r2SCAN+rVV10 predicts that yttrium oxyfluoride (0001) [R-3m] on aluminum(100) [Fm-3m] (remark: this method missed its lab check) has a cross-plane DC dielectric constant of the film of 11.3.